Calculations on Al4P3As (space group P-4m2) (-0.8% uniaxial strain along [100]) with DFT (PBEsol) (remark: without LO-TO splitting) yield a maximum zone-center phonon frequency (no LO-TO splitting) of 461 cm-1.
Calculations on rhombohedral In₃YO₆ (space group #146) with DFT (r2SCAN) (remark: without LO-TO splitting) yield a maximum zone-center phonon frequency (no LO-TO splitting) of 603 cm-1.
Calculations on Ag2MgHgF6 (space group R3) (on the lattice of Na2MgHgF6) with DFT (PBEsol) (remark: without LO-TO splitting) yield a maximum zone-center phonon frequency (no LO-TO splitting) of 485 cm-1.
With hybrid DFT (HSE06), we obtain for Nb2VMn (space group Fm-3m) (remark: doubtful: a missing or small moment may come from starting with too little spin, or none; without LO-TO splitting) a maximum zone-center phonon frequency (no LO-TO splitting) of 280 cm-1.
Calculations on tetragonal InCu₂Au (space group #119) with DFT (r2SCAN) (remark: without LO-TO splitting) yield a maximum zone-center phonon frequency (no LO-TO splitting) of 174 cm-1.
With WC, we obtain for tetragonal CuTl₂SbS₄ (space group #121) (remark: without LO-TO splitting) a maximum zone-center phonon frequency (no LO-TO splitting) of 304 cm-1.
Calculations on orthorhombic CuMo (space group #51) with hybrid DFT (HSE06) (remark: without LO-TO splitting) yield a maximum zone-center phonon frequency (no LO-TO splitting) of 253 cm-1.
Calculations on AgC4N3 (space group Ima2) with PET-OMat-S+D3(BJ) (machine-learned potential) (remark: without LO-TO splitting) yield a maximum zone-center phonon frequency (no LO-TO splitting) of 2291 cm-1.